Calculated properties

SnGeSe2 [Pmc21], sheet, 2 layers
functional: PBE0@PBE
computed band gap: 1.92 eV

monoclinic ordered SnS1.5Se0.5 [Pm], two-dimensional crystal, 1 monolayer
functional: PBE+D3(BJ)
mean distance to the nearest neighbour: 2.607 Å
height between the outermost atoms: 3.115 Å
lattice constant a: 3.707 Å
lattice constant b: 6.411 Å

orthorhombic Cs2LiVO4 [Cmc21]
functional: DFT-PBE
remark: doubtful
hole mass (harmonic mean over directions): 4.302 m_e

trigonal Cd5HgS6 [P3m1], neutral Hg-on-Cd antisite (Hg_{Cd}) (site 3 of 5), periodic cell with 36 atoms
functional: DFT-r2SCAN
mean outward shift of the defect site's first shell of neighbours: 0.021 Å
largest shift of a host atom: 0.032 Å

tetragonal ordered Hf0.5Zr0.5N [P4/mmm]
functional: revTPSS
volume: 11.8 Å³/atom

HfTi2N3 [Immm], (001) surface, 9.3 Å film
functional: PET-MAD-S 1.6 (machine-learned potential)
surface energy: 3.02 J/m2

rhombohedral MgSnBi2 [R3m]
functional: SevenNet-l3i5 (machine-learned potential)
elastic constant C44: 4.43 GPa

orthorhombic Ca2Pd2Ge [Fdd2]
functional: DFT-PBE
remark: doubtful: it includes the strain energy of another functional's geometry
formation energy: -0.74 eV/atom